DFT results

a-InGaZnO4, O atom (bonded to 1 In, 1 Ga and 2 Zn; 2.93 Å from the defect) at interstitial H (charge -1; as H on metal; nearest metals Ga at 1.7 Å, Zn at 1.8 Å, Ga at 2.9 Å, Zn at 2.9 Å and Ga at 3.2 Å) by DFT-r2SCAN (remark: not checked against measurements; a learned potential made the glass; usually not the lowest form at this charge; without the cell's charged background, about 0.2 eV higher per unit of positive charge; with the core hole its sign may differ) -> initial-state O 1s binding-energy shift (relative to its element's mean in the defect-free film) 0.15 eV, initial-state O 1s binding-energy shift (relative to the same atom without the defect) -0.07 eV